Simulation summary

With GAM, we obtain for Ti3NbN4 (space group Pm-3m) a lowest optical phonon at the zone centre (negative if imaginary) of 163.6 cm⁻¹.
With PBEsol, we obtain for strontium aluminate (space group Pnma) (under an applied pressure of 2.5 GPa) a lowest optical phonon at the zone centre (negative if imaginary) of 105.7 cm⁻¹, a mean electronic relative permittivity of 3.685 and a long-wavelength refractive index (mean over directions) of 1.919. When SrAl2O4 (P21) at ambient pressure is measured, the refractive index is 1.663 (at 589 nm, greatest principal value).